DFT results

Formula	Case	Theory	Remark	Result
an antiparallel bilayer of PtSe2 sliding from AbC AcB to AbC BaC stacking	sites lettered from the bottom, anions in capitals	r2SCAN+rVV10	-	unit-cell parameter frozen at the single-layer value 3.687 Å
5-layer stack of WS2 in AbA BcB CaC AcA CaC stacking	stacking written from the bottom layer up, anion sites capitalized	r2SCAN+rVV10	-	unit-cell parameter frozen at the single-layer value 3.173 Å
monolayer Ga2Se3 in the α-In2Se3 structure	ε_biaxial = -2%, optimised from a polar initial guess, 4-coordinated metal side down and 6-coordinated side up	r2SCAN+rVV10	not checked against measurements	lattice parameter 3.701 Å; thickness t between the top and bottom planes of atoms 6.36 Å; height of the middle anion above the metals' mean 0.353 Å; perpendicular 2D polarization P⊥ (positive from bottom to top) -11.83 pC/m; step in the planar-averaged electrostatic potential, upper vacuum minus lower -1.336 V; mean in-plane 2D stress (positive if tensile) -3.07 N/m
3-layer stack of WSi2N4 in AbBcBbA BcCaCcB AbBcBbA stacking	stacking written from the bottom layer up, anion sites capitalized	optB86b-vdW	not checked against measurements	unit-cell parameter frozen at the single-layer value 2.908 Å; interlayer binding energy per unit area per interface 27.48 meV/Å^2; electrostatic potential offset between vacuum plateaus (top minus bottom) 0.0 mV; perpendicular 2D polarization P⊥ (positive from bottom to top) 0.000 pC/m
a stack of α-In2Se3 (fourfold side down), α-In2Se3 (fourfold side down) and α-In2Se3 (fourfold side up) (bottom to top) in AbBcA BcCaB CbAaC stacking	sites lettered from the bottom, anions in capitals	DFT-LDA	not checked against measurements	unit-cell parameter frozen at the single-layer value 3.982 Å
monolayer CuInP2S6 in the CuInP2S6-type structure	under +4% biaxial strain, relaxed from a polar initial structure, polarization up	DFT (PBEsol)	not checked against measurements	lattice parameter 6.290 Å; thickness t between the top and bottom planes of atoms 3.32 Å; perpendicular 2D polarization P⊥ (positive from bottom to top) 4.030 pC/m; step in the planar-averaged electrostatic potential, upper vacuum minus lower 0.455 V; mean in-plane 2D stress (positive if tensile) 2.79 N/m
parallel bilayer GaS sliding from the AbbA BccB to the AbbA CaaC configuration	stacking written from the bottom layer up, anion sites capitalized	DFT-LDA	not checked against measurements	unit-cell parameter frozen at the single-layer value 3.532 Å; change in the electrostatic potential step (top vacuum minus bottom vacuum) 46.7 mV; 2D ferroelectric polarization (half the magnitude of the out-of-plane dipole change per area on switching) 0.207 pC/m; sliding energy barrier 13.30 meV per unit cell; area-normalised energy barrier to interlayer sliding 1.230 meV/Å^2; interlayer shear strength 308 MPa
van der Waals stack of 4 MoSe2 monolayers in the order AbA, BcB, CaC, BcB	stacking written from the bottom layer up, anion sites capitalized	rev-vdW-DF2	not checked against measurements	unit-cell parameter frozen at the single-layer value 3.294 Å; interlayer binding energy per unit area per interface 22.61 meV/Å^2; electrostatic potential offset between vacuum plateaus (top minus bottom) -55.1 mV; perpendicular 2D polarization P⊥ (positive from bottom to top) -0.488 pC/m